According to HSE, the (Y_Ge–Y_Ge) defect complex in alpha-quartz germanium dioxide (No. 152) (charge -1, spin 1/2, about C1 symmetry, nucleus: O with 2 Ge at 1.74 to 1.75 Å, 2.65 Å from the atom with the most spin) (remark: this charge is never the stable one) has a ¹⁷O principal hyperfine coupling constant (smallest in magnitude) of 4.30 MHz, a principal component of A(¹⁷O) with the second-largest magnitude of 4.51 MHz, a largest-magnitude principal value of the ¹⁷O hyperfine tensor of -14.1 MHz and an A_iso^core(¹⁷O) of 4.83 MHz.

At the LAK on r2SCAN geometries level, an O atom (bonded to 1 In and 2 Ga; to 2 In and 2 Ga without the defect; 3.30 Å from the defect) at an O vacancy (charge 0; the missing O was bonded to 1 In and 2 Ga; nearest metals Ga at 1.4 Å, Ga at 1.5 Å, In at 3.3 Å, In at 3.4 Å and Ga at 3.5 Å) in a-In–Ga–Zn–O with cation ratio In:Ga:Zn = 1:2:1 (remark: such values missed their lab check; a learned potential made the glass; includes a lasting rearrangement of the glass) shows a C_Q(¹⁷O) of 4.75 MHz.

At the r²SCAN level, an O atom (bonded to 2 Ga and 1 Zn at 1.82 to 1.93 Å) in amorphous Ga-Zn oxide (Ga:Zn = 5:1) (defect-free, quenched sample 4) (remark: such values missed their lab check; a learned potential made the glass) shows a C_Q(¹⁷O) of 5.75 MHz and an EFG tensor asymmetry of 0.25.

According to r2SCAN-D4//ωB97X-D3(BJ), the reactant complex of the gas-phase ligand exchange Ru(acac)2(CO)2 + Al(CH3)3 → Ru(acac)(CH3)(CO)2 + Al(acac)(CH3)2 (singlet; acac: acetylacetonate) (remark: not checked against measurements) has an enthalpy at 298 K with respect to the infinitely separated reactants of -67.0 kJ mol⁻¹.

At the ωB97M-V/SMD//B3LYP-D4 level, the aqueous cleavage of the Si-N bond of Si(OH)3-N(SiH3)2 (a cluster model of silicon nitride) by HF2⁻ with NH4⁺ (3 further explicit waters, etchant at 1 mol/L, its parts already together, associative path) (remark: this method missed its lab check) shows a Gibbs free energy of the first intermediate (adduct) relative to the separated reactants at 25 °C of 32.5 kJ mol⁻¹.

According to r2SCAN+rVV10, the reaction GaI2* + F* + SiI4(g) → GaI3* + SiFI3(g) at the added Ga atom (originally bonded to 6 F) on GaF3(01-12) with one added GaF3 unit (2.01 nm² cell) (remark: not checked against measurements; a state may be metastable) has a reaction energy of ligand uptake of -0.53 eV.

According to r²SCAN, vacancy-assisted palladium migration in CoSi2 (cobalt disilicide) (No. 225) (starting from an Pd_Si–V_Si pair, whose minimum-energy arrangement puts Pd on the Co sublattice) (remark: a structure wasn't relaxed in its final electronic state) has a net Bader charge of the Pd atom in the transition state of -0.76 e, a local magnetic moment on Pd in the transition state of 0 μB, a relaxation volume at the saddle point of -3.7 Å3, a closest Pd-Si contact in the saddle-point configuration of 2.35 angstrom and a closest Pd-Co contact in the saddle-point configuration of 2.50 angstrom.

At the r²SCAN level, near-interface P_In in an Al2O3/InP(001) stack with an In-terminated InP surface (distance into InP from interface 1 of 0.4 Å, interface 1 being the upper (001) face of InP with cation termination, against Al2O3, neighbours 3 O + 2 P) (remark: one site in one model; a metastable level in HSE06; a charge may be bound only by the small cell; the same calculation in HSE06 missed its lab check) shows an E(+1/0) − EV, with EV of InP of 0.36 eV.

At the HSE06 on r2SCAN+rVV10 geometries level, the polar Pca2₁ phase of HfO2 with 6.25 cat.% Lu and compensating vacancies on 1.56% of O sites ((111) thin film, in-plane biaxial strain -2%, one Hf30Lu2O63 quasirandom supercell, homogeneous ferroelectric switching with the path passing through the tetragonal polymorph) shows a calculated energy gap (at the transition state) of 5.52 eV.

At the RPBE + transition-state theory with a kT/h prefactor level, a regular Si-Si bond site in the near-interface region of SiO2 on (001)-oriented Si0.75Ge0.25 pseudomorphically strained to Si (1.5 Å into the Si0.75Ge0.25 from interface 1, total charge 0, reaction: Si-Si + HF → Si-F + H-Si) (remark: one path at one site in one model; not checked against measurements) shows a base-10 logarithm of the reverse rate constant (s⁻¹) including zero-point energy at 125 °C of -6.6 and a base-10 logarithm of the reverse rate constant (s⁻¹) including zero-point energy at 400 °C of 1.6.

At the HSE06 on r2SCAN geometries level, HfO2 (hafnium oxide) (No. 29) (polar orthorhombic structure with a > c > b, pulled along [001], all other stress components relaxed to zero) (remark: on a coarse k-mesh that may miss the band edges) shows an energy gap Eg at the strain of maximum r2SCAN stress of 5.64 eV.

According to DFT-LDA, the polar Pca2₁ phase of HfO2 with 3.12 cat.% Mg and compensating vacancies on 1.56% of O sites (in-plane lattice fixed to the polar phase's (001) plane at +2% biaxial strain, most stable orientation of this phase, one Hf31MgO63 special quasirandom structure) (remark: not checked against measurements) has a smallest of the three pseudocubic lattice parameters of 4.915 angstrom, an intermediate pseudocubic lattice constant of 5.075 angstrom and a longest pseudocubic lattice parameter of 5.277 angstrom.

At the r2SCAN+rVV10 level, a wurtzite-phase ZnO(0001) layer between two tungsten (110) contacts held at the same potential (single domain, 8 cation planes thick, bcc W strained to the film's lattice) (remark: not checked against measurements; an interface reacted) shows a through-thickness strain in the middle of the film relative to bulk strained to the same in-plane lattice of 0.1 %.

At the GGA-PBEsol level, the band of the rock of CH3 bonded to Si (mixed with the wag of SiH2 bonded to C and Si; Si-C stretch of CH3 bonded to Si; the lower in wavenumber of 2 such; one mode per cell) at the reacting site after the step SiH3CH3(g) → SiH2CH3* + H* (at two bonded surface atoms (bare Si and bare Si)) on H/Si(110) (H-capped everywhere but the reacting site) (cell area 1.3 nm²) (remark: not checked against measurements; the product may have lower forms) shows an infrared intensity I⊥ (per cell, field perpendicular to the surface plane) of 11 km/mol.

At the HSE level, the (Be_Ga–C_O) defect complex in β-gallium oxide (No. 12) (lowest formation energy configuration for each q) (remark: the pair may not be bound; not checked against measurements) shows a relaxation volume ΔV_rel of the -1 charge state, Fermi energy at the valence band edge of -1.0 Å3, a relaxation volume (charge state -1, electron reservoir at the CBM) of -8.4 Å3, a slope of defect formation energy vs. (001) biaxial tensile strain, charge state -1, Fermi level at VBM of -151 meV/% and a ∂E_form/∂ε for [100] uniaxial loading with free lateral relaxation, tensile strain positive, charge -1, Fermi energy at the VBM of -79 meV/%.

According to HSE06 on r2SCAN geometries, an O atom (bonded to 1 In, 1 Ga and 2 Zn; 2.44 Å from the defect) at an O vacancy (charge +2; the missing O was bonded to 1 In and 2 Ga; nearest metals In at 2.3 Å, Ga at 2.3 Å, Ga at 2.4 Å, In at 2.9 Å and In at 3.4 Å) in a-In–Ga–Zn–O with cation ratio In:Ga:Zn = 3:2:1 (remark: such values missed their lab check; a learned potential made the glass; includes a lasting rearrangement of the glass) has a C_Q(¹⁷O) of -4.01 MHz.

According to transition-state theory on r2SCAN+rVV10, the etch step (*Ge)GeF3 + HF(g) + H2O(g) → *GeH + GeF4(g) + H2O(g) (HF breaking the last Ge-Ge back bond, with H2O as the proton's relay; once the site has reacted with 2 HF) on H-Ge(111) surface with each top Ge atom singly terminated (1.25 nm² surface cell) (remark: this method missed its lab check on barriers; a barrierless path may exist; a lower path may exist; other bonds change too; the products lie above the transition state) has a log₁₀ of the surface reaction rate constant k (s⁻¹) from the adsorbed state at 25 °C of -18.9, a log₁₀ of the surface reaction rate constant k (s⁻¹) from the adsorbed state at 250 °C of -5.9 and a log₁₀ of the surface reaction rate constant k (s⁻¹) from the adsorbed state at 600 °C of 1.2.

At the PBEsol ΔSCF on HSE06 geometries level, an N atom (bonded to 1 H at 1.01 Å and 3 Ga at 1.95 to 1.96 Å; bonded to the added H; 6.2 Å into the GaN from the interface at the N face (000-1) of GaN) at interstitial H (charge +1; 5.2 Å into the GaN from the interface at the N face (000-1) of GaN) in a stack of Si3N4 on the polar faces of GaN (remark: atoms' shifts narrowly missed their lab check; one small model of the interface) shows a N 1s binding energy shift referenced to the average in the interior of defect-free GaN of 1.13 eV, an initial-state N 1s CLS vs. the mean line of the defect-free GaN interior of 0.76 eV and a final-state contribution to the N 1s binding-energy shift relative to the mean line inside defect-free GaN of 0.37 eV.

At the GGA-PBEsol level, the band of the Hf-O stretch of OH bonded to Hf (mixed with the bend of OH bonded to Hf; the 3rd highest in wavenumber of 3 such; 2 modes per cell) at the reacting site before the step Hf-O-H* + ZnEt2 → Hf-O-ZnEt* + C2H6 (earlier: HfCl4 binds at O-H and loses Cl as HCl, then H2O replaces the grafted group's Cl with OH, releasing HCl (three times)) on hydroxylated (101) face of α-cristobalite SiO2 with 4.9 OH nm⁻² present as single silanols (cell area 1.6 nm²) (remark: such values missed their lab check in r2SCAN+rVV10) shows a harmonic freq. (intensity-weighted avg.) of 532 cm^-1.

At the r2SCAN+rVV10 level, a single Pt adatom on bare RuO2(110) (remark: this method missed its lab check on barriers; the slab's magnetism may be an artefact) shows a lowest hopping diffusion barrier of 0.721 eV and an Ea for hopping along the second-fastest diffusion direction of 0.954 eV.

At the TASK on r2SCAN+rVV10 geometries level, Se-site-doped 2H-WSe2 (P63/mmc) with an atomic ratio Cl/(Se + Cl) of 2.08% (6.7×10²⁰ cm⁻³) (layered bulk, periodic dopants (q = 0), undoped r2SCAN+rVV10 cell, w/o SOC) (remark: the same calculation in HSE06 missed its lab check) shows a calculated host band gap change from the same number of free electrons alone (jellium countercharge, no dopant atoms) of -0.006 eV.

At the r2SCAN ΔSCF on r2SCAN+rVV10 geometries level, a surface Si atom (bonded to 2 Si and 4 Ti, and to W of the adsorbate; 0.1 Å above the adsorbate-free surface's top heavy atom; one of 2 alike) beside reacted WCl6 (split into Cl3W (on Si and Ti) and 3 × Cl (on Ti)) on TiSi2(001) (Strukturbericht C54, clean surface) (adsorbed at an areal density of 0.64/nm²) (remark: its lab check passed, but had no case like this; the thin slab distorts; the surface is metastable, as it has a lower form; other products may be lower) shows a Si 2p3/2 core-level binding energy relative to EF (calibrated against one experimental peak) of 98.87 eV, a ΔEB(Si 2p3/2) relative to the substrate line of -0.10 eV, an initial-state contribution to the Si 2p3/2 core-level shift relative to the substrate peak of -0.13 eV and a ΔBE_final(Si 2p3/2) vs. substrate peak of 0.03 eV.

At the r2SCAN ΔSCF on HSE06 geometries level, an O atom (bonded to 1 Si at 1.71 Å and 2 Hf at 2.11 to 2.17 Å; 3.4 Å from the defect's centre; at the interface) at interstitial H (charge +1; 1.5 Å into the amorphous SiO2 from the interface) in a stack of monoclinic HfO2(001) on amorphous SiO2 (remark: atoms' shifts narrowly missed their lab check; one small model of the interface) shows an O 1s core-level shift (CLS) referenced to the same atom in the defect-free cell of 0.18 eV.

At the RPBE on r2SCAN+rVV10 geometries level, a shorted capacitor of polar (Pca21) Hf0.5Zr0.5O2 (001) between W(110) electrodes (8 cation planes thick, ordered alloy, bcc W strained to fit the film, abrupt single-domain model, polarization counted from cubic fluorite, with Pt in place of the metal of the electrode's first plane at its top interface, polarized away from the top interface) (remark: the same calculation in HSE06 missed its lab check; an electrode reconstructed) shows an electron Schottky barrier height with polarization pointing away from the interface of 2.02 eV, an electron barrier Φe at the interface with positive bound polarization charge of 1.85 eV, a depth of the valence-band maximum below the electrode Fermi level (P away from the interface) of 2.11 eV and a Φp (P pointing toward the interface) of 2.28 eV.

At the r2SCAN+rVV10 level, the reaction Cu(NH3)* + NH3(g) → Cu(NH3)2* at a top Cu atom (originally bonded to 3 Br) on CuBr(110) (1.78 nm² surface cell) (remark: not checked against measurements; a state is an ion pair, not a neutral adsorbed molecule; the whole slab distorted, so it may not be the real surface) shows a reaction energy of ligand uptake of -0.88 eV.

According to rev-vdW-DF2, an ordered monolayer of the sulfonic acid C4H10O3S (R-SO3H → RSO3* + ½ H2, R = butyl) on bare (110)-oriented RuAl surface (packing density 3.99 molecules/nm², 1 per supercell) (remark: r2SCAN+rVV10's magnetism here may be an artefact) has a tail gauche bond count of 0 per cell, an average number of bonds to the surface of 2 per molecule and a bond length ⟨r(O_mol–Ru_surf)⟩ of 2.14 angstrom.

At the r²SCAN level, an O atom (bonded to 1 In, 1 Ga and 2 Zn; 3.26 Å from the defect) at an O vacancy (charge 0; the missing O was bonded to 2 Ga and 2 Zn; nearest metals Zn at 1.5 Å, Ga at 1.5 Å, Zn at 2.3 Å, Ga at 2.3 Å and Ga at 3.5 Å) in amorphous In-Ga-Zn oxide (In:Ga:Zn = 1:3:2) (remark: such values missed their lab check; a learned potential made the glass) shows a C_Q(¹⁷O) of -2.59 MHz and an EFG tensor asymmetry of 0.76.

According to rev-vdW-DF2, the band of the C-C stretch of CH3 bonded to C (mixed with the rock of CH3 bonded to C; skeletal bend at C bonded to three C and N; the highest in wavenumber of 4 such; 2 modes per cell) at the reacting site before the step O-SiH2(NHtBu)* + H2O → O-SiH2(OH)* + tBuNH2 (earlier: SiH2(NHtBu)2 binds at O-H and loses NHtBu as tBuNH2) on amorphous InGaZnO4 slab bearing 6.9 OH per square nanometer of surface (cell area 1.2 nm²) (remark: not checked against measurements; one small patch, and a learned potential made the glass) has an infrared intensity I⊥ (per cell, field perpendicular to the surface plane) of 17 km/mol.

At the rev-vdW-DF2//r2SCAN+rVV10 level, the ligand transfer F* + Al(C2H5)3 → C2H5* + AlF(C2H5)2, which hands C2H5 to a top Al atom (originally bonded to 5 F) on surface site with coordination number 5 on α-AlF3(01-12) (1.92 nm² surface cell) (remark: not checked against measurements) shows a lowest bound-state energy found, referenced to the separated reactants of -2.11 eV.

At the r2SCAN+rVV10 level, clean GaP(110) with adsorbed NH2 (non-dissociative adsorption, θ = 0.80 nm⁻²) shows a substrate deformation energy E_def,sub of 1.07 eV, a deformation energy of the adsorbate of 0.05 eV, an interaction energy between the distorted adsorbate and distorted surface of -2.88 eV, a non-local van der Waals contribution to the adsorption energy of -0.10 eV, a ΔZPE of adsorption of 0.16 eV and a maximum harmonic frequency of the adsorbate of 3618 cm^-1.

At the HSE level, the point defect Hf_C in cubic diamond (carbon) (lowest formation energy configuration for each q) shows a relaxation volume ΔV_rel of the +1 charge state, Fermi energy at the valence band edge of 15.5 Å3, a relaxation volume (charge state +1, electron reservoir at the CBM) of 16.4 Å3, a (dE_f/dε_∥)_min over orientations, (001) biaxial strain, tension positive, q = +1, EF = E_VBM of -838 meV/%, an upper bound over defect orientations of the formation energy change per unit tensile biaxial strain in the (001) plane, charge +1, Fermi level at VBM of -784 meV/%, a strain derivative of the defect formation energy for uniaxial stress along [110] (tensile strain positive), charge state +1, EF at the VBM, minimum over defect orientations of -575 meV/% and a formation energy change per unit tensile strain under [110] uniaxial stress, highest value over orientations, q = +1, EF at the valence band maximum of -255 meV/%.

At the HSE level, the (Si_As–H_i) defect complex in cubic boron arsenide (lowest formation energy configuration for each q) (remark: the pair may not be bound; it may have changed its form; a charge isn't stable at this strain; not checked against measurements) shows a charge transition level ε(0/-2) relative to the VBM at +2% biaxial strain in the (001) plane, most favorable defect orientation of 1.618 eV.